Crystal & System & Method & Remark & Transition level above valence band of amorphous Si2N2O (+1/0) [eV] & Transition level below conduction band of amorphous Si2N2O (+1/0) [eV] \\
\hline
oxygen vacancy near the interface of silicon (001) with Si2N2O & 1.9 Å deep in the a-Si2N2O layer measured from interface 1, bonded to 2 Si & HSE06 & one site in one model; one charge is only metastable; this method missed its lab check & -0.50 & 5.50 \\